DFT results

We ran r2SCAN on ruthenium replacing aluminum at a Σ9 (221)/[1-10] symmetrical tilt grain boundary in NiAl with the CsCl structure (4.06 solute atoms/nm²) (remark: a lower structure may exist) and found that its minimum Ru-Ni internuclear distance is 2.51 Å, its minimum Ru-Al internuclear distance is 2.51 Å, its Q_Bader of solute Ru is -1.48 e and its normal expansion relative to the clean grain boundary is -0.15 Å.